* Sc/V co-substituted Pca2₁ HfO2 (Sc on 6.25% of cation sites, V on 6.25% of cation sites), σ = 0, single SQS configuration, Hf28Sc2V2O64: PBEsol (remark: not checked against measurements) theoretical band gap (counting any defect levels) 1.7 eV
* surface reaction Si3H8* → SiH3SiHSiH3* + H* on silicon-terminated Mo3Si(110) precovered with 3.0 CO/nm², slab cell with a surface area of 1.35 nm²: harmonic transition-state theory on rev-vdW-DF2 (remark: this method missed its lab check on clean surfaces' barriers; an adsorbate has partly split) log10 of the reverse rate constant in s⁻¹ at 300 °C, per site at unit coverages 7.1
* an adlayer of C2H5 on Al-terminated Ni2Al3(10-11), 1.21 nm² cell: rev-vdW-DF2 work function at a coverage of 4.1 per nm² 4.20 eV, average QTAIM (Bader) charge per adsorbate at 4.1 nm⁻² -0.73 e, work function at a coverage of 5.0 per nm² 4.07 eV, average QTAIM (Bader) charge per adsorbate at 5.0 nm⁻² -0.72 e, work function at a coverage of 5.8 per nm² 4.17 eV, average QTAIM (Bader) charge per adsorbate at 5.8 nm⁻² -0.71 e
* interstitial O near the a-Al2O3/a-InGaZn4O7 interface, 6.7 Å from interface 1 on the amorphous InGaZn4O7 side, 2 O neighbours at q = +2, 1 Ga, 1 In and 2 Zn neighbours at q = -2: HSE06 (remark: one site in one model) net spin magnetic moment in charge state -1 1 Bohr magnetons, shortest interatomic distance from the O atom to a bonded neighbour, Zn, charge state -1 1.994 angstrom, Q(O) from IAO analysis, charge state -1 -0.68 e, max. Hirshfeld spin per atom (O, q = -1) 0.76 Bohr magnetons
* m-HfO2, F–Nb complex (F_O–Nb_Hf), charge +1, spin 1/2, on the O site with 3 Hf at a mean 2.08 Å, about C1 symmetry, nucleus: Hf with 7 O at 2.04 to 2.28 Å, 3.47 Å from the atom with the most spin: PBEsol on HSE06 geometries net spin within the atom's Voronoi cell 0.006 electrons
* bulk Si (Fd-3m) containing Cd_Si defects at a site fraction of 1.56% (7.7×10²⁰ cm⁻³), periodically doped with neutral impurities, r2SCAN cell parameters from before doping, excluding SOC: LAK on r2SCAN geometries (remark: not checked against measurements; its carriers are neither clearly free nor bound; the valence band edge is ill-defined) doping-induced energy shift of the lowest VBM sublevel, minority spin -0.349 eV, spectral weight of the lowest minority-spin level formed by the splitting of the top of the valence band 52 %, doping-induced shift of the second-lowest level of the split valence band edge (minority spin) 0.618 eV, VBM spectral weight in the second lowest of its split levels (minority spin) 46 %
* am-InGaZnO4 with a surface OH concentration of 6.9 per nm², N atom (in C8H19N2OW; bonded to C and W) of the adsorbed product of the step O-W(NtBu)2(NMe2)* + H2O → O-W(NtBu)2(OH)* + HNMe2 (earlier: W(NtBu)2(NMe2)2 binds at O-H and loses NMe2 as HNMe2), coverage = 0.86/nm2: HSE06 ΔSCF on r2SCAN+rVV10 geometries (remark: not checked against measurements; one small patch, and a learned potential made the glass; the surface is metastable, as it has a lower form; the product may have lower forms) core-level N 1s binding-energy shift (relative to N bonded to C and W in gaseous W(NtBu)2(NMe2)2) 0.43 eV
* α-cristobalite SiO2(101) at a hydroxyl coverage of 4.9 nm⁻² (one OH per silanol Si), reaction O-Si(OEt)3* + H2O2 → O-Si(OEt)2(OOH)* + EtOH (co-reactant's ligand exchange; following O-H* + Si(OEt)4 → O-Si(OEt)3* + EtOH; the grafted Si is bonded to one O of the surface), A_cell = 1.63 nm²: r2SCAN+rVV10 change in zero-point energy from the adsorbed initial state to the transition state -0.02 eV, zero-point energy correction to the transition-state energy relative to the separated reactants 0.06 eV, ΔZPE of adsorption prior to reaction 0.08 eV, zero-point energy correction to the reaction energy (separated reactants to separated products) 0.01 eV
* F⁻-mediated Si–Si scission of Si(OH)3-Si(GeH3)3 (a cluster representing SiGe) in aqueous medium, microsolvated by 3 extra waters, 1 mol/L etchant, associative route: PBE0-D3(BJ)/SMD//B3LYP-D4 (remark: this method missed its lab check) Gibbs free energy change from the separated reactants to the product complex at 25 °C -54.0 kJ mol⁻¹
* N on O's site with added H near the interface of amorphous Al2O3 on amorphous InGa3Zn2O8, 2.5 Å into the amorphous InGa3Zn2O8 from interface 1: HSE06 (remark: one site in one model; the passivant doesn't stay bonded at the defect; this method missed its lab check) a_iso (14N, atom with the most spin, q = +3) 38.9 MHz
* ZnS in the flat-layer P6_3/mmc-type hexagonal structure (planarity imposed), 33.3% of cation sites occupied by Ca, σ = 0, single SQS configuration, Zn32Ca16S48: PBEsol (remark: not checked against measurements) cell length a 4.217 angstrom, cell length c 5.589 angstrom
* short-circuited RuO2(100)/HfO2(001)/RuO2(100) capacitor with a polar Pca2_1 film and O-terminated electrodes, 8 cation planes thick, rutile RuO2 strained to fit the film, abrupt single-domain model, polarization counted from cubic fluorite, polarized from bottom to top, with one O moved from the film's outermost layer into the electrode at the bottom interface, one per 79 Å², neutral cell: PBEsol on r2SCAN+rVV10 geometries (remark: the same calculation in r2SCAN+rVV10 missed its lab check; an electrode reconstructed) energy with that O displaced into the electrode, relative to leaving it in place 3.74 eV
* amorphous GaZnO_x (Ga/Zn = 2/1), Zn atom (neighbours O at 1.91, 1.93, 1.99 and 2.05 Å; nearest metal Zn at 2.97 Å; 2.57 Å from the defect) at interstitial H (charge +1; as a hydroxyl; nearest metals Ga at 2.4 Å, Ga at 2.6 Å, Zn at 2.6 Å, Ga at 2.6 Å and Zn at 3.2 Å): r²SCAN (remark: not checked against measurements; a learned potential made the glass; without the cell's charged background, about 0.2 eV higher per unit of positive charge; with the core hole its sign may differ) initial-state zinc 1s core-electron binding energy minus its mean value in the film without defects -0.23 eV, initial-state Zn 1s core-level binding energy shift relative to the same atom in the defect-free structure 0.64 eV
* gaseous CoCp(NMe3), name: (cyclopentadienyl)(trimethylamine)cobalt: binary-encounter-Bethe (BEB) theory on Hartree-Fock orbitals with an ωB97M-V threshold (remark: not checked against measurements) electron-impact total ionization cross section (TICS) at 50 eV 23.2 Å², electron-impact total ionization cross section (TICS) at 70 eV 25.0 Å², electron-impact total ionization cross section (TICS) at 100 eV 24.9 Å², electron-impact total ionization cross section (TICS) at 200 eV 20.6 Å², electron-impact total ionization cross section (TICS) at 500 eV 12.6 Å², electron-impact total ionization cross section (TICS) at 1000 eV 7.80 Å²
* rutile (TiO2), Tc on the Ti site (Tc_Ti), charge +1, spin 1, about C2 symmetry, nucleus: Ti with 6 O at 1.93 to 1.99 Å, 3.58 Å from the atom with the most spin, mean of 2 alike: r2SCAN on HSE06 geometries (remark: not checked against measurements) C_Q(⁴⁷Ti) -16.7 MHz
* amorphous In-Zn oxide (In:Zn = 1:5), O atom (bonded to 1 In and 4 Zn at 2.00 to 2.17 Å), defect-free, quenched sample 3: HSE06 on r2SCAN geometries (remark: such values missed their lab check; a learned potential made the glass; the sign means little, as η is near 1) ¹⁷O QCC (C_Q) -2.15 MHz